| Crystal | System | Theory | N 2p contribution to the orbital occupied by the extra electron at the optimized anion geometry [%] | Se 4p contribution to the orbital occupied by the extra electron at the optimized anion geometry [%] | C 2p contribution to the orbital occupied by the extra electron at the optimized anion geometry [%] | Excess-electron orbital RMS radius (optimised anion) [Å] |
|---|---|---|---|---|---|---|
| gaseous SeH(hmds) | name: (bis(trimethylsilyl)amido)hydridoselenium | ωB97M-V//ωB97X-D3(BJ) | 52 | 32 | 6 | 2.1 |